Simulation summary

Q: What does r²SCAN give for a Mo4BSi(101) slab in P4/mcc (7.4 Å thick film)?
A: The avg. NN distance r_NN is 2.318 Å, the film thickness (nucleus to nucleus) is 6.160 Å and the shortest nearest-neighbor distance is 2.002 Å.

Task: estimate the HSE result for the (100) surface of GeSc2Te4 in I-4m2 (11.6 Å film).
Answer: avg. NN distance r_NN 2.790 Å, film thickness (nucleus to nucleus) 9.743 Å and shortest nearest-neighbor distance 2.738 Å

Task: estimate the GGA-PBEsol result for a (110) slab of Pu-Ru compound PuRu in Pm-3m (4.7 Å thick film) (remark: doubtful).
Answer: avg. NN distance r_NN 2.703 Å, film thickness (nucleus to nucleus) 2.572 Å and shortest nearest-neighbor distance 2.703 Å

Task: estimate the r²SCAN result for a (100) slab of yttrium boride YB in Cmcm (8.8 Å thick film).
Answer: avg. NN distance r_NN 2.117 Å, film thickness (nucleus to nucleus) 7.156 Å and shortest nearest-neighbor distance 1.633 Å

Q: What does GGA-PBEsol give for a zircon-type EuCrO4(110) slab (5.2 Å thick film)?
A: The avg. NN distance r_NN is 1.772 Å, the film thickness (nucleus to nucleus) is 4.545 Å and the shortest nearest-neighbor distance is 1.637 Å.

Q: What does GGA-PBEsol give for a (001) thin film of titanium ruthenium arsenide Ti5Ru6As (film thickness ~13 Å, plane indexed on the ordered lattice, Hf replacing the outermost Ti atoms)?
A: The avg. NN distance r_NN is 2.569 Å, the vertical distance between the top and bottom atoms is 11.35 Å and the nearest-neighbour separation between a substitutional atom and the host film is 2.649 Å.

Q: What does r²SCAN give for the (10-10) surface of Zr2Ge in P-62m (12.8 Å film)?
A: The avg. NN distance r_NN is 2.780 Å, the film thickness (nucleus to nucleus) is 11.14 Å and the shortest nearest-neighbor distance is 2.715 Å.

Task: estimate the HSE result for the (100) surface of Sr4PbSe5 in I4/m (4.9 Å film).
Answer: avg. NN distance r_NN 2.975 Å, film thickness (nucleus to nucleus) 4.665 Å and shortest nearest-neighbor distance 2.926 Å

Q: What does r²SCAN give for a (110) slab of Ti-Cu compound Ti3Cu2 in I4/mmm (6.5 Å thick film)?
A: The avg. NN distance r_NN is 2.561 Å, the film thickness (nucleus to nucleus) is 4.300 Å and the shortest nearest-neighbor distance is 2.511 Å.

Q: What does GGA-PBEsol give for a (11-20) thin film of barium silver silicide BaAgSi (film thickness ~11 Å, plane indexed on the ordered lattice, Au replacing the outermost Ag atoms)?
A: The avg. NN distance r_NN is 2.748 Å, the vertical distance between the top and bottom atoms is 8.822 Å and the nearest-neighbour separation between a substitutional atom and the host film is 2.393 Å.

Q: What does r²SCAN give for the (010) surface of La2NiAu2 in C2/m (8.0 Å film)?
A: The avg. NN distance r_NN is 2.644 Å, the film thickness (nucleus to nucleus) is 6.451 Å and the shortest nearest-neighbor distance is 2.556 Å.

Q: What does r²SCAN give for the (11-20) surface of La5NS4 in R-3m (7.9 Å film)?
A: The avg. NN distance r_NN is 2.709 Å, the film thickness (nucleus to nucleus) is 6.341 Å and the shortest nearest-neighbor distance is 2.318 Å.

Task: estimate the GGA-PBEsol result for a (100) slab of In-Ga-Sn compound In6GaSn2 in C2/m (12.4 Å thick film).
Answer: avg. NN distance r_NN 3.110 Å, film thickness (nucleus to nucleus) 10.63 Å and shortest nearest-neighbor distance 3.002 Å

Q: What does r²SCAN give for a (010) slab of magnesium rhodium silicide MgRhSi2 in Cmcm (8.9 Å thick film)?
A: The avg. NN distance r_NN is 2.493 Å, the film thickness (nucleus to nucleus) is 7.580 Å and the shortest nearest-neighbor distance is 2.448 Å.

Task: estimate the HSE result for a Ga6P5Sb(010) slab in Cm (11.7 Å thick film).
Answer: avg. NN distance r_NN 2.325 Å, film thickness (nucleus to nucleus) 10.34 Å and shortest nearest-neighbor distance 2.217 Å

Task: estimate the r²SCAN result for a (100) slab of niobium selenide Nb2Se in C2/m (13.9 Å thick film).
Answer: avg. NN distance r_NN 2.674 Å, film thickness (nucleus to nucleus) 11.95 Å and shortest nearest-neighbor distance 2.633 Å

Task: estimate the r²SCAN result for a (001) slab of scandium selenide Sc3Se in Cmcm (4.2 Å thick film).
Answer: avg. NN distance r_NN 2.786 Å, film thickness (nucleus to nucleus) 3.310 Å and shortest nearest-neighbor distance 2.745 Å

Q: What does r²SCAN give for the (10-10) surface of Mg5Bi in R32 (9.6 Å film)?
A: The avg. NN distance r_NN is 3.047 Å, the film thickness (nucleus to nucleus) is 8.105 Å and the shortest nearest-neighbor distance is 2.998 Å.

Task: estimate the GGA-PBEsol result for a (110) thin film of La-Ag-Cu compound LaAgCu (film thickness ~8 Å, plane indexed on the ordered lattice, Sc replacing the outermost La atoms).
Answer: avg. NN distance r_NN 2.613 Å, vertical distance between the top and bottom atoms 5.842 Å and nearest-neighbour separation between a substitutional atom and the host film 2.635 Å

Task: estimate the GGA-PBEsol result for a (100) thin film of VGeSb (film thickness ~7 Å, plane indexed on the ordered lattice, Ti replacing the outermost V atoms).
Answer: avg. NN distance r_NN 2.647 Å, vertical distance between the top and bottom atoms 5.583 Å and nearest-neighbour separation between a substitutional atom and the host film 2.568 Å

Task: estimate the r²SCAN result for the (010) surface of Sr3Au4Al2 in C2/m (6.9 Å film).
Answer: avg. NN distance r_NN 2.742 Å, film thickness (nucleus to nucleus) 4.697 Å and shortest nearest-neighbor distance 2.547 Å

Task: estimate the r²SCAN result for a (11-20) slab of Pt-Pd compound PtPd5 in P-6m2 (6.8 Å thick film).
Answer: avg. NN distance r_NN 2.632 Å, film thickness (nucleus to nucleus) 5.321 Å and shortest nearest-neighbor distance 2.545 Å

Task: estimate the GGA-PBEsol result for a (10-10) thin film of tantalum niobium phosphide Ta2NbP3 (t_film ≈ 10 Å, surface ∥ parent {11-20}_hex, Mo replacing the outermost Ta).
Answer: avg. NN distance r_NN 2.453 Å, vertical distance between the top and bottom atoms 8.213 Å and nearest-neighbour separation between a substitutional atom and the host film 2.373 Å

Q: What does r²SCAN give for a (100) slab of Pt-Pd compound Pt3Pd7 in C2/m (20.6 Å thick film)?
A: The avg. NN distance r_NN is 2.717 Å, the film thickness (nucleus to nucleus) is 19.27 Å and the shortest nearest-neighbor distance is 2.631 Å.